DFT results

r²SCAN ΔSCF on r²SCAN+rVV10 geometries run on fluorinated m-HfO2(-111) at a coverage of 18.3 F atoms nm⁻², C atom (bonded to H, C and 2 Co) of intact adsorbed dicobalt hexacarbonyl tert-butylacetylene, surface concentration Γ = 0.76 nm⁻² (remark: its lab check passed, but had no case like this; the surface is metastable, as it has a lower form; a bond of the surface opens; less sure, as electrons probably drifted into a level that the hole pulls down) finished: core-level C 1s binding energy (from the vacuum level of the adsorbate-free surface, calibrated to one measured line) = 290.30 eV
PBEsol ΔSCF on r²SCAN+rVV10 geometries run on α-quartz-type SiO2(10-10) with a vicinal silanol density of 7.6 per nm², C atom (in C2H6In; bonded to 3 H and In; one of 2 alike) of the adsorbed product of the step O-H* + InMe3 → O-InMe2* + CH4, surface concentration Γ = 0.76 nm⁻² (remark: its lab check passed, but had no case like this; the product may have lower forms) finished: core-level C 1s binding energy (from the vacuum level of the adsorbate-free surface, calibrated to one measured line) = 289.45 eV